At the DFT (PBEsol) level, HfZrTiGeO₈ (#3) shows a transverse speed of sound in a polycrystal of 2.976 km/s and an elastic Debye temperature of 431.1 K.

According to DFT (PBEsol), a (010) surface slab of PdNiSi₂ (approximately 12 Å thick, indexed in the unit cell of the ordered structure) has a density of states within about 0.2 eV of the Fermi level of 0.456 states/eV per atom.

According to DFT (r2SCAN), NbWS2Se2 (Pmm2) (remark: doubtful) has a density of states within about 0.4 eV of the Fermi level of 0.413 states/eV per atom.

According to DFT (PBEsol), the (001) facet of nickel (8.7-Å-thick slab) has a density of states at the Fermi level of 1.722 states/eV per atom, a spin polarisation near the Fermi level of -81.23 % and a largest spin moment on one atom of 0.758 μB.